- HfZrTi4N6 [C2/m]: PBEsol bulk modulus 284 GPa